Relaxed structures from a DFT study of interstitial Ar in ScAl7N8 (Cm)

They can include metastable forms and reference structures, such as a clean host or a free molecule. Learned potentials proposed many of the starting structures, and made any amorphous part.

A periodic cell (Al56ArN64Sc8, charge -1, atomic moments summing to 0.5 μB), relaxed in r2SCAN:
129
Lattice="-10.0372 -6.3218 -0.0035 10.0372 -6.3218 0.0035 0.0141 -6.3218 10.9645" pbc="T T T"
N -2.923 -9.489 0.007
Al 0.047 -9.496 0.049
N 1.985 -9.494 0.019
N -7.975 -6.326 0.007
Al -4.976 -6.326 0.021
N -3.012 -6.325 0.014
Al 5.067 -6.332 0.022
N 7.033 -6.328 0.016
N -2.956 -3.164 0.02
N 1.989 -3.159 0.025
Sc -0.004 -0.016 0.002
Al 0.046 -3.154 0.063
Al 2.555 -11.086 0.948
Al -2.441 -11.048 0.935
Al -7.476 -7.89 0.943
Al -2.42 -7.919 0.933
Al 2.539 -7.892 0.934
Al 7.586 -7.931 0.937
Al 2.546 -4.761 0.93
Al -2.432 -4.728 0.933
N -0.563 -10.986 1.019
N -0.543 -7.989 0.98
N -5.59 -7.829 0.953
N 4.421 -7.808 0.971
N -5.597 -4.83 0.952
N 4.427 -4.848 0.967
N -0.555 -4.652 0.998
N -0.574 -1.671 1.033
N -3.121 -11.052 2.717
Al -4.896 -7.911 2.688
N -3.003 -7.919 2.729
Al 5.016 -7.91 2.721
N 6.915 -7.926 2.716
Al -4.898 -4.745 2.683
N -3.006 -4.742 2.728
Al 5.015 -4.744 2.721
Al 0.034 -14.207 2.796
Al 0.037 -11.074 2.805
N 1.959 -11.096 2.767
N -8.082 -7.877 2.768
Al 0.044 -7.947 2.763
N 1.956 -7.937 2.751
Al 0.044 -4.722 2.759
N 1.954 -4.718 2.754
N -5.425 -6.328 3.385
Al -2.592 -12.653 3.511
N 4.392 -6.326 3.512
Al 2.749 -12.643 3.591
Al -7.46 -9.458 3.649
N -5.551 -9.472 3.625
Al -2.457 -9.493 3.641
N -0.582 -9.505 3.583
N 4.509 -9.506 3.623
Al 7.552 -9.486 3.632
Al -2.415 -6.329 3.645
N -0.487 -6.325 3.645
Al 2.497 -6.332 3.624
N -0.599 -3.15 3.572
N -0.686 -12.652 3.688
Al 2.59 -9.517 3.651
N 2.951 -12.644 5.409
N 6.968 -9.532 5.443
N -3.101 -9.434 5.435
Sc -5.026 -6.327 5.441
Sc -0.001 -15.745 5.518
N -2.995 -12.672 5.451
Al -4.984 -9.478 5.459
N 2.181 -9.525 5.474
Al 5.064 -9.493 5.465
N -7.925 -9.441 5.489
N -2.885 -6.317 5.454
Al 0.029 -6.321 5.496
N 2.03 -6.33 5.496
Sc 4.947 -6.332 5.458
Al -1.102 -12.64 5.56
Sc 0.029 -9.548 5.628
Ar 0.889 -12.602 6.253
Al 2.81 -14.254 6.415
Al 7.575 -11.095 6.41
Al -7.48 -11.039 6.419
Al 2.83 -11.018 6.428
Al 2.571 -7.952 6.432
Al -2.468 -7.873 6.402
N -0.589 -7.787 6.44
Al -2.725 -14.368 6.505
N -0.99 -11.065 6.537
N -5.57 -10.972 6.464
Al -2.765 -10.927 6.504
N 4.667 -10.911 6.529
N -5.399 -8.068 6.523
N 4.487 -7.999 6.475
N -0.551 -4.81 6.451
N -0.908 -14.256 6.55
Al -0.019 -14.212 8.228
N 1.948 -14.218 8.188
N -8.079 -11.075 8.229
N 2.025 -11.093 8.221
Al 0.03 -10.943 8.155
Al 0.076 -7.973 8.181
N 1.996 -7.894 8.247
Al 0.045 -4.775 8.22
N -3.156 -14.252 8.322
N 7.042 -11.056 8.265
Al -5.064 -11.038 8.272
N -3.191 -11.026 8.326
Al 5.141 -11.046 8.272
Al -4.905 -7.94 8.262
N -3.014 -7.926 8.256
Al 4.995 -7.923 8.278
N -0.617 -12.598 8.979
N -5.675 -9.464 9.041
N -0.554 -6.357 9.015
Al 2.491 -15.789 9.12
Al 2.62 -12.653 9.122
N 4.551 -12.66 9.147
Al 7.606 -12.661 9.122
Al -7.471 -12.647 9.148
Al -2.509 -12.626 9.111
Al 2.527 -9.509 9.125
N 4.406 -9.504 9.055
Al -2.407 -15.813 9.161
N -0.494 -15.813 9.166
N -5.57 -12.642 9.159
Al -2.424 -9.482 9.176
N -0.536 -9.468 9.234
N 2.082 -12.651 10.945
Sc 0.012 -12.63 10.922
Sc 5.025 -15.801 10.955
Sc 5.053 -9.498 10.963

A periodic cell (Al28ArN32Sc4, charge -1, atomic moments summing to 0.4 μB), relaxed in r2SCAN with forces of up to 0.21 eV/Å left:
65
Lattice="-5.0116 6.3218 5.4805 5.0116 6.3218 -5.4805 -5.0257 6.3218 -5.484" pbc="T T T"
Sc 0.035 12.475 -10.776
Al -0.629 11.22 -8.261
N -0.715 9.54 -7.417
Al -2.621 9.467 -7.254
Al -2.616 12.733 -7.206
N -0.712 12.738 -7.158
Al 0.037 6.442 -5.521
N 1.88 6.484 -5.541
Sc 0.018 9.498 -5.512
N 2.093 9.486 -5.492
Al -4.952 9.437 -5.386
N -3.024 9.457 -5.379
Al 0.035 12.561 -5.426
Sc -5.022 12.744 -5.377
N -2.956 12.691 -5.364
Al 2.564 7.919 -4.555
Al -2.437 7.84 -4.529
N -5.602 7.925 -4.522
N -0.576 7.853 -4.468
N -5.59 10.98 -4.53
Al -2.457 11.08 -4.515
Al -2.241 14.184 -4.496
N -0.582 11.104 -4.445
N -5.855 14.309 -4.419
Ar -4.097 16.278 -4.245
Al -4.947 7.769 -2.79
Al -4.941 11.074 -2.785
N -2.239 4.689 -2.729
N -3.053 7.82 -2.748
Al 0.044 7.977 -2.694
N 1.944 7.956 -2.733
Al 0.032 11.048 -2.669
N -3.066 11.094 -2.73
N -3.043 14.248 -2.734
Al -5.039 14.28 -2.731
Al -0.161 4.757 -2.588
N 1.842 4.787 -2.54
N -5.431 9.444 -2.126
Al -2.604 9.451 -1.952
Al -7.318 9.47 -1.901
N -5.531 12.653 -1.865
Al -2.278 3.109 -1.785
Al -2.391 6.292 -1.842
N -0.491 6.461 -1.821
N -0.653 9.508 -1.79
Al -7.429 12.59 -1.804
N -0.591 12.574 -1.814
Al -2.473 12.658 -1.809
N -0.385 3.033 -1.714
N -7.186 9.431 -0.067
Sc -5.093 9.357 -0.093
N -2.975 9.366 -0.063
N -3.061 6.219 -0.027
N -7.803 12.549 0.029
Al -1.085 9.529 0.057
Al -2.437 4.696 0.932
Al -7.032 11.079 0.909
N -5.122 11.183 0.95
Al -2.698 7.77 1.013
N -1.247 11.107 0.971
Al -3.073 11.182 0.99
N -5.376 7.691 1.114
N -3.04 4.715 2.763
Al -4.921 7.786 2.893
N -3.062 7.828 2.861

A periodic cell (Al56ArN64Sc8, charge -1, atomic moments summing to 0.5 μB), relaxed in r2SCAN with forces of up to 0.24 eV/Å left:
129
Lattice="-10.0372 -6.3218 -0.0035 10.0372 -6.3218 0.0035 0.0141 -6.3218 10.9645" pbc="T T T"
Al 0.005 -9.473 0.032
N 1.998 -9.481 0.032
N -7.881 -6.353 0.005
Al -4.999 -6.321 -0.002
N 2.092 -6.271 0.027
Sc -0.02 -6.257 0.053
Al -1.109 -3.153 0.088
Sc 0.007 -12.695 0.162
Ar 0.873 -3.122 0.839
Al -2.492 -11.024 0.937
Al -2.486 -7.925 0.941
Al 2.549 -11.101 0.966
N -0.616 -10.936 0.977
N -0.575 -7.963 0.988
Al 2.534 -7.87 0.958
Al -7.234 -7.846 0.958
N 4.443 -7.805 1.002
Al 7.261 -7.759 1.04
Al -2.739 -4.877 1.04
N -5.576 -4.827 1.008
Al 2.786 -4.763 0.951
N -5.395 -7.741 1.061
N 4.615 -4.897 1.061
N -0.926 -4.77 1.084
N -0.999 -1.577 1.066
Al 0.014 -14.092 2.692
Al 0.057 -11.128 2.715
N 1.929 -4.73 2.733
Al -4.928 -11.088 2.797
N -3.038 -11.078 2.791
Al 4.974 -11.076 2.813
N 1.978 -11.044 2.782
N -8.05 -7.918 2.76
Al -4.915 -7.875 2.803
N -3.017 -7.887 2.796
Al 0.022 -7.927 2.757
N 1.936 -7.905 2.768
Al 4.956 -7.869 2.808
Al -0.041 -4.724 2.767
N 6.83 -7.857 2.86
N -3.176 -4.761 2.854
N -0.578 -9.51 3.548
N -0.639 -3.107 3.514
N -5.651 -6.335 3.587
N 4.346 -6.296 3.58
Al 2.508 -12.659 3.662
Al -2.444 -12.633 3.711
Al -7.442 -9.48 3.658
N -5.512 -9.486 3.678
Al -2.455 -9.492 3.655
Al 2.546 -9.476 3.685
N 4.448 -9.471 3.697
Al 7.508 -9.457 3.652
Al -2.429 -6.322 3.697
N -0.517 -6.323 3.703
Al 2.475 -6.3 3.657
N -0.557 -12.621 3.772
Sc -5.035 -12.63 5.488
N -2.966 -12.637 5.519
N 1.981 -12.633 5.525
N -7.979 -9.48 5.48
Al -4.98 -9.482 5.518
N -3.014 -9.48 5.514
Sc -0.01 -9.491 5.5
N 2.055 -9.478 5.508
Al 5.053 -9.476 5.524
N 7.017 -9.477 5.518
Sc 10.026 -9.461 5.46
Sc -5.006 -6.328 5.495
N -2.932 -6.321 5.507
N 1.977 -6.323 5.52
Al 0.037 -12.626 5.564
Al 0.039 -6.327 5.55
Al -2.44 -14.201 6.433
Al 2.539 -14.234 6.433
Al -2.462 -11.084 6.436
Al 7.609 -11.073 6.435
Al -7.506 -11.042 6.432
Al 2.554 -11.042 6.446
Al -2.45 -7.879 6.436
Al 2.547 -7.916 6.447
N -0.562 -14.126 6.495
N -0.583 -11.143 6.534
N -5.625 -10.957 6.467
N 4.439 -10.98 6.456
N -5.617 -7.999 6.467
N 4.432 -7.98 6.455
N -0.572 -7.818 6.518
N -0.551 -4.82 6.48
Al -4.908 -14.22 8.183
N -3.017 -14.216 8.229
Al 5.008 -14.22 8.224
N -8.089 -11.086 8.25
Al -5.031 -11.062 8.216
N -3.13 -11.076 8.217
Al 5.132 -11.062 8.191
N 7.025 -11.07 8.231
N -3.127 -7.884 8.221
Al 0.034 -14.196 8.257
N 1.945 -14.192 8.257
Al -10.001 -11.099 8.26
Al 0.028 -11.04 8.295
N 1.947 -11.032 8.269
Al 0.032 -7.903 8.302
N 1.953 -7.925 8.264
N 4.599 -9.481 8.888
N -5.654 -9.48 9.013
Al -2.592 -9.483 9.012
Al -2.427 -15.802 9.146
N -0.498 -15.798 9.145
Al 2.489 -15.804 9.128
Al -7.455 -12.669 9.146
N -5.536 -12.658 9.119
Al -2.494 -12.639 9.129
N -0.607 -12.625 9.073
N 4.482 -12.624 9.129
Al 7.573 -12.644 9.142
Al 2.733 -9.475 9.091
N -0.59 -6.336 9.082
Al 2.574 -12.609 9.152
N -0.684 -9.483 9.188
N -3.081 -12.683 10.941
N 6.933 -12.588 10.939
N 2.93 -9.47 10.906
Sc 4.995 -9.478 10.942
N -2.9 -15.79 10.955
Sc 4.949 -15.805 10.958
Al 5.049 -12.633 10.965
N -2.993 -9.504 10.952

A periodic cell (Al28ArN32Sc4, charge +1, atomic moments summing to 0.8 μB), relaxed in r2SCAN with forces of up to 0.15 eV/Å left:
65
Lattice="-5.0116 6.3218 5.4805 5.0116 6.3218 -5.4805 -5.0257 6.3218 -5.484" pbc="T T T"
Sc -0.05 12.628 -10.903
Al -0.004 10.994 -8.269
N -0.656 9.429 -7.459
N -0.55 12.631 -7.458
Al -2.412 12.637 -7.44
Al -2.568 9.458 -7.345
Al -0.327 12.522 -5.551
N -2.987 6.371 -5.486
N -3.072 9.494 -5.469
Sc -0.008 9.484 -5.492
N 2.057 9.505 -5.46
Sc -4.702 12.599 -5.544
N -2.62 12.584 -5.543
Al -4.681 15.911 -5.504
N -2.734 15.945 -5.548
N 1.983 6.32 -5.44
Al 0.044 6.377 -5.437
Al -5.021 9.533 -5.438
N -0.603 7.848 -4.478
Al -2.486 7.919 -4.538
Al 2.537 7.932 -4.547
N -5.624 8.029 -4.526
Al -2.444 10.993 -4.497
N -5.63 11.101 -4.547
Al -2.444 14.224 -4.524
N -5.645 17.179 -4.545
N -0.615 11.066 -4.426
N -4.396 14.388 -4.426
Al -4.97 7.936 -2.782
Al -5.001 11.103 -2.781
N -3.106 4.727 -2.745
N 1.921 4.745 -2.737
Al 0.021 4.804 -2.711
N -3.072 7.929 -2.723
Al -0.016 7.898 -2.711
N 1.904 7.901 -2.73
N -3.098 11.066 -2.723
Al 0.034 11.062 -2.702
Al -4.761 14.255 -2.609
N -2.839 14.251 -2.587
N -5.643 9.514 -2.084
Al -7.492 9.52 -1.976
N -0.626 12.587 -1.87
Al -2.408 3.245 -1.77
N -0.537 3.248 -1.78
Al -2.593 6.322 -1.809
N -0.657 6.348 -1.849
Al -2.514 9.489 -1.771
Al -2.477 12.587 -1.779
Al -7.502 12.692 -1.839
N -5.536 12.694 -1.835
N -0.522 9.474 -1.738
N -3.382 6.226 -0.059
Sc -5.36 9.638 -0.088
N -3.274 9.513 -0.026
Ar -1.475 7.803 0.669
Al -2.537 4.797 0.904
Al -3.61 7.852 0.918
Al -2.545 10.98 0.917
N -5.509 7.831 1.008
Al -7.443 11.209 0.975
N -5.599 11.284 1.043
N -3.078 4.797 2.732
N -3.258 7.894 2.789
Al -5.165 7.905 2.918

A periodic cell (Al56ArN64Sc8, charge +3, atomic moments summing to 0.7 μB), relaxed in r2SCAN:
129
Lattice="-10.0372 -6.3218 -0.0035 10.0372 -6.3218 0.0035 0.0141 -6.3218 10.9645" pbc="T T T"
Al 0.027 -9.483 0.019
N 1.969 -9.483 0.008
Sc 4.988 -9.483 0.014
N -3.062 -6.312 0.041
N 6.975 -6.331 0.044
N -2.971 -3.161 0.007
Al 0.026 -3.161 0.03
N 1.973 -3.161 0.001
Al -2.47 -11.065 0.89
Al 2.519 -11.068 0.945
Al -7.526 -7.868 0.894
Al -2.471 -7.9 0.89
Al 2.518 -7.897 0.945
N -5.659 -7.764 0.881
N 4.379 -4.88 0.884
Al 2.511 -4.776 0.897
N -0.602 -10.967 0.975
N -0.602 -7.998 0.975
Al 7.555 -7.926 0.958
N 4.408 -7.813 0.998
N -5.629 -4.831 0.995
Al -2.482 -4.717 0.955
N -0.6 -4.649 0.979
N -0.6 -1.672 0.979
Al -4.996 -7.739 2.568
Al 5.041 -4.905 2.571
N -3.113 -11.158 2.667
Al -0.019 -11.033 2.743
N -8.125 -7.896 2.719
Al -0.019 -7.933 2.743
Al 5.039 -7.904 2.748
N -3.113 -7.808 2.668
Al -4.998 -4.739 2.745
Al 0.008 -4.734 2.729
N 1.912 -4.748 2.723
Al 0.008 -1.587 2.729
N 1.893 -11.032 2.759
N 1.892 -7.933 2.758
N 6.953 -7.897 2.768
N -3.085 -4.746 2.765
N -5.59 -9.482 3.212
Al -2.688 -9.483 3.335
Al -7.525 -9.483 3.502
N -5.661 -6.32 3.535
N 4.376 -6.324 3.538
Al -2.428 -12.664 3.644
Al 2.491 -12.626 3.614
N -0.8 -9.483 3.57
Al 2.571 -9.483 3.644
Al 7.539 -9.482 3.638
Al -2.428 -6.301 3.644
Al 2.491 -6.34 3.614
N -0.595 -3.161 3.579
N -0.53 -12.639 3.653
N 4.477 -9.483 3.656
N -0.53 -6.326 3.653
N -4.636 -9.486 4.253
N -7.696 -9.483 5.441
N -2.914 -12.691 5.496
Al 0.074 -12.664 5.463
Sc -4.999 -12.622 5.465
N 1.983 -12.627 5.471
Sc -9.899 -9.482 5.46
Sc 0.007 -9.482 5.462
N 2.062 -9.483 5.473
Al 5.024 -9.483 5.491
N 6.972 -9.483 5.465
Sc -4.999 -6.343 5.465
N -2.914 -6.273 5.496
Al 0.075 -6.302 5.463
N 1.984 -6.339 5.471
Al -5.74 -9.484 5.743
Ar -2.876 -9.481 5.945
Al -2.461 -14.309 6.397
N -0.559 -14.162 6.436
Al 2.566 -11.039 6.417
N 4.447 -10.988 6.443
Al 7.576 -10.978 6.401
N 4.447 -7.977 6.442
Al 2.566 -7.927 6.417
N -0.559 -4.803 6.436
Al 2.504 -14.106 6.496
Al -7.534 -11.182 6.493
N -0.484 -11.186 6.485
N -0.483 -7.779 6.486
N -5.671 -11.068 6.576
N -5.67 -7.898 6.575
Al -2.196 -11.649 6.795
Al -2.195 -7.313 6.797
N -3.068 -14.231 8.215
Al 0.002 -14.216 8.234
N 1.985 -11.08 8.24
N 6.97 -11.056 8.219
Al 10.039 -11.07 8.237
Al 5.046 -11.049 8.212
N 1.985 -7.885 8.24
Al 5.046 -7.916 8.212
N 1.9 -14.206 8.257
Al 5.054 -14.221 8.287
N -8.138 -11.082 8.254
Al -4.984 -11.066 8.284
N -3.071 -11.089 8.31
Al 0.109 -11.073 8.266
N -3.07 -7.875 8.31
Al 0.11 -7.893 8.266
N -0.669 -12.632 8.986
N -5.64 -9.482 9.027
N 4.42 -9.482 9.006
N -0.668 -6.334 8.986
Al -2.451 -15.804 9.136
N -0.544 -15.804 9.142
Al 2.5 -15.804 9.13
Al -7.448 -12.64 9.15
N -5.537 -12.648 9.141
N 4.5 -12.638 9.144
N -0.498 -9.483 9.137
Al 2.545 -9.483 9.122
Al -2.541 -12.688 9.219
Al 2.589 -12.647 9.153
Al 7.497 -12.599 9.223
Al -2.408 -9.482 9.179
N 2.036 -12.665 10.949
N -8.001 -12.622 10.946
Sc -0.02 -12.646 10.944
Sc 10.018 -12.641 10.948
N -2.967 -15.805 10.953
Al 5.035 -12.678 10.964
Al -5.002 -12.61 10.961
Sc 4.991 -9.483 10.953

A periodic cell (Al28ArN32Sc4), relaxed in r2SCAN with forces of up to 0.31 eV/Å left:
65
Lattice="-5.0116 6.3218 5.4805 5.0116 6.3218 -5.4805 -5.0257 6.3218 -5.484" pbc="T T T"
Al 0.3 11.029 -8.241
Al -2.579 9.547 -7.358
N -0.643 9.583 -7.446
Ar -1.611 12.639 -7.359
Al -2.578 15.753 -7.358
N 1.986 6.328 -5.475
Sc 4.958 6.331 -5.482
Al -4.996 9.444 -5.451
N -3.058 9.524 -5.511
Sc -0.031 9.55 -5.519
N 2.042 9.479 -5.494
N -3.058 15.779 -5.512
Al -4.996 15.858 -5.45
N -3.332 12.652 -5.427
Al -2.456 7.926 -4.669
N -0.612 7.829 -4.64
Al -2.565 11.142 -4.575
Al -2.566 14.161 -4.575
Al 2.495 7.917 -4.509
N -0.618 11.232 -4.533
N -5.611 7.967 -4.422
N -5.618 10.855 -4.443
N -5.618 14.446 -4.444
N -5.609 17.336 -4.423
N -2.796 4.594 -2.834
Al -0.26 4.613 -2.84
N 1.639 4.669 -2.81
Al -4.713 7.952 -2.76
Al -0.258 8.044 -2.839
N 1.644 7.984 -2.807
N -2.797 8.066 -2.836
Al 0.006 11.12 -2.752
Al -5.004 11.016 -2.719
N -3.109 11.083 -2.731
N -3.109 14.219 -2.73
Al -5.004 14.287 -2.719
N -0.56 6.329 -1.964
N -5.655 9.398 -1.965
Al -2.561 6.331 -1.88
Al 1.353 6.327 -1.871
Al -7.485 12.652 -1.853
N -5.57 12.651 -1.874
Al -2.528 12.651 -1.854
N -0.653 12.651 -1.948
Al -2.422 3.071 -1.817
N -0.558 3.066 -1.792
N -4.4 6.331 -1.786
Al -2.421 9.588 -1.818
N -0.556 9.592 -1.792
Sc -5.041 9.431 -0.039
N -2.968 9.5 -0.015
N -8.018 12.651 -0.035
Al -4.972 12.651 -0.037
Al -4.695 6.33 0.082
N -2.733 6.329 0.199
Sc -0.391 6.328 0.16
Al -7.468 11.055 0.812
N -5.625 11.151 0.838
N -5.63 7.75 0.948
Al -2.438 4.639 1.014
Al -2.437 8.019 1.014
Al -2.516 11.062 0.97
Al -5.007 7.86 2.729
N -3.098 4.745 2.773
N -3.099 7.913 2.772

A periodic cell (Al56ArN64Sc8), relaxed in r2SCAN:
129
Lattice="-10.0372 -6.3218 -0.0035 10.0372 -6.3218 0.0035 0.0141 -6.3218 10.9645" pbc="T T T"
Al 0.013 -9.455 0.04
Al -5.028 -6.319 0.026
N -3.065 -6.319 0.04
Sc 0.052 -6.32 0.032
N 2.13 -6.318 0.005
Al 5.123 -6.319 0.007
N 7.073 -6.321 0.013
Al 0.012 -3.186 0.04
Al 2.474 -11.065 0.913
Al -7.564 -7.896 0.911
Al 2.655 -7.913 0.888
N -5.702 -7.812 0.935
N 4.534 -7.819 0.946
N -5.703 -4.827 0.932
N 4.535 -4.819 0.945
Al 2.655 -4.724 0.889
Al -2.449 -11.038 0.957
N -0.56 -10.952 1.011
Al -2.467 -7.902 0.975
Al 7.586 -7.925 0.962
Al -2.469 -4.735 0.975
N -0.562 -1.687 1.009
N -0.569 -7.959 1.055
N -0.571 -4.68 1.056
Al 4.868 -10.932 2.665
N 2.169 -8.051 2.652
Al -5.162 -8.028 2.663
N -3.307 -7.973 2.687
Al 0.309 -7.942 2.735
N -3.314 -4.664 2.685
Al 0.311 -4.697 2.734
N 2.172 -4.589 2.654
N -3.063 -11.071 2.764
N 1.965 -11.061 2.779
Al 0.035 -11.027 2.772
Al -10.003 -7.934 2.766
N -8.072 -7.899 2.775
Al 5.043 -7.871 2.751
N 6.972 -7.888 2.769
Al 5.045 -4.77 2.75
N -0.607 -9.415 3.523
N -5.54 -6.319 3.531
N 4.405 -6.32 3.529
N -0.608 -3.224 3.523
Al 2.508 -12.641 3.631
Al -2.524 -9.453 3.616
Al 7.511 -9.506 3.618
Al -3.61 -6.318 3.639
Al 2.477 -6.32 3.623
Al -2.451 -12.641 3.678
N -0.509 -12.642 3.683
Al -7.427 -9.47 3.69
N -5.545 -9.507 3.718
Al 2.609 -9.491 3.693
N 4.49 -9.454 3.724
Ar -1.566 -6.307 3.677
N 0.623 -6.32 3.711
N -2.979 -12.641 5.492
Al 0.054 -12.641 5.522
N 2.071 -12.643 5.51
N -8.001 -9.513 5.494
Al -4.932 -9.469 5.531
N -2.985 -9.457 5.494
N 2.037 -9.45 5.498
Al 5.106 -9.493 5.536
N 7.052 -9.504 5.497
Sc -0.045 -9.441 5.481
Sc 4.93 -6.319 5.491
Sc -0.045 -3.199 5.481
Sc 4.7 -12.643 5.644
N -3.295 -6.319 5.575
Al 0.374 -6.321 5.579
N 2.298 -6.32 5.677
Al -2.465 -14.2 6.429
Al -2.465 -11.083 6.429
Al 7.54 -11.127 6.417
Al -2.497 -7.834 6.414
N -0.581 -7.736 6.439
N -0.579 -4.905 6.438
Al 2.504 -14.296 6.469
N -0.562 -14.128 6.474
N -0.562 -11.154 6.474
Al -7.38 -11.011 6.489
Al 2.504 -10.99 6.469
N -5.511 -10.93 6.502
N 4.378 -10.895 6.536
N -5.66 -8.068 6.532
Al 2.658 -7.952 6.492
N 4.527 -8.031 6.506
Al 0.029 -14.2 8.247
Al 0.029 -11.083 8.247
N 6.974 -11.04 8.244
N -3.064 -7.921 8.24
Al 0.041 -7.879 8.216
Al 0.041 -4.761 8.216
Al -4.948 -14.241 8.253
N -3.046 -14.232 8.256
N 1.933 -14.206 8.264
N -8.085 -11.059 8.253
N -3.046 -11.051 8.256
N 1.933 -11.077 8.265
Al -4.948 -11.041 8.252
Al 5.066 -11.024 8.256
Al -4.972 -7.938 8.252
N 1.952 -7.903 8.256
N -0.61 -6.32 9.012
Al -2.406 -15.803 9.136
N -0.506 -15.807 9.14
Al 2.513 -15.802 9.144
Al -7.461 -12.642 9.137
N -5.535 -12.641 9.142
N -0.611 -12.641 9.067
Al 2.605 -12.642 9.141
N 4.527 -12.641 9.134
Al 7.55 -12.642 9.112
N -5.634 -9.487 9.056
Al -2.407 -9.479 9.134
N -0.507 -9.476 9.14
Al 2.514 -9.481 9.144
N 4.404 -9.474 9.058
Al -2.492 -12.641 9.154
N -8.023 -12.642 10.947
Sc -4.948 -15.774 10.95
N -2.881 -15.789 10.962
N 1.969 -15.79 10.963
Sc 9.99 -12.641 10.966
Sc -4.947 -9.507 10.952
N -2.881 -9.493 10.96
N 1.969 -9.492 10.962

A periodic cell (Al28ArN32Sc4, charge +2), relaxed in r2SCAN with forces of up to 0.10 eV/Å left:
65
Lattice="-5.0116 6.3218 5.4805 5.0116 6.3218 -5.4805 -5.0257 6.3218 -5.484" pbc="T T T"
Al -0.02 11.035 -8.207
Al -2.73 9.48 -7.56
N -0.775 9.482 -7.361
Al -2.377 12.626 -7.258
N -0.482 12.603 -7.255
Al 0.12 6.341 -5.473
Sc -4.969 6.423 -5.461
Sc 0.162 9.482 -5.525
N 2.368 9.482 -5.483
Sc -4.969 12.544 -5.46
N -2.905 6.337 -5.432
N 2.022 6.347 -5.421
N -2.905 12.628 -5.431
Al -4.953 15.805 -5.435
N -3.012 15.804 -5.442
Ar -2.821 9.486 -4.952
N -5.533 14.284 -4.518
Al -2.492 14.257 -4.541
N -5.533 17.326 -4.518
N -0.387 7.848 -4.438
Al 2.541 7.828 -4.39
N -0.387 11.117 -4.438
N -5.648 7.926 -4.296
N -5.646 11.037 -4.299
Al -2.112 7.345 -4.145
Al -2.11 11.624 -4.143
Al 0.079 4.855 -2.821
N 1.98 4.851 -2.818
N -3.109 4.722 -2.712
N -3.109 14.243 -2.711
Al -5.032 14.252 -2.726
Al -4.924 7.892 -2.612
N -3.008 7.856 -2.61
Al 0.129 7.919 -2.619
N 1.994 7.898 -2.6
Al 0.129 11.046 -2.619
Al -4.923 11.072 -2.613
N -3.008 11.109 -2.609
N -0.554 3.163 -2.329
Al -2.416 3.161 -1.942
N -0.626 6.325 -1.934
N -0.627 12.64 -1.935
Al -7.42 9.482 -1.768
N -5.529 9.482 -1.818
Al -2.39 9.483 -1.755
N -0.489 9.483 -1.774
Al -7.388 12.66 -1.778
N -5.493 12.683 -1.776
Al -2.497 6.245 -1.729
Al -2.498 12.721 -1.729
N 0.496 3.149 -1.183
Al -4.89 6.302 0.009
N -2.913 9.482 0.047
N -2.988 6.296 0.059
Sc -4.995 9.482 0.148
Al -0.603 3.159 0.259
N -5.636 7.696 0.944
Al -2.379 7.892 0.907
Al -7.504 11.03 0.939
Al -2.38 11.073 0.908
N -5.637 11.268 0.943
Al -2.47 4.814 1.089
Al -4.932 7.791 2.662
N -3.03 7.789 2.66
N -3.016 4.744 2.879
